compound	symmetry	functional	computed band gap [eV]
Ba$_{6}$Hf$_{3}$TaMoReO$_{18}$	Pm, monoclinic	hybrid DFT (HSE06)	1.66